{"formula": "Co", "sg": "Fm-3m", "case": "free-standing 1.73 nm thick (100) film, 10 atomic layers, 300 K, current along [001]", "xc": "r²SCAN on rescaled PBEsol geometries", "remark": "not checked against measurements", "Sharvin conductance per unit width with E_F shifted by -0.2 eV [G₀/nm]": 27.6, "Sharvin conductance per unit width with E_F shifted by -0.1 eV [G₀/nm]": 27.2, "Sharvin conductance per unit width with E_F shifted by +0.1 eV [G₀/nm]": 27.8, "Sharvin conductance per unit width with E_F shifted by +0.2 eV [G₀/nm]": 28.7}
{"formula": "corundum (Al2O3)", "case": "hydrogen interstitial defect complexed with a gallium-for-aluminum substitution, charge -1, atom: O with 3 Al at 1.83 to 1.94 Å and 1 Ga at 1.95 Å, 2.0 Å from the defect", "xc": "HSE06 ΔSCF on r²SCAN geometries", "remark": "such values missed their lab check", "ΔBE(O 1s) vs. defect-free bulk [eV]": -0.77}